{"formula": "single Pd atom on unsupported pristine monolayer hexagonal BN at 6% equibiaxial tensile strain", "case": "in its adsorbed configuration", "xc": "r²SCAN+rVV10", "QTAIM charge of Pd [e]": 0.08, "Hirshfeld spin moment of Pd [μB]": 0.00, "total magnetisation [μB]": 0, "closest Pd–N distance [Å]": 2.07}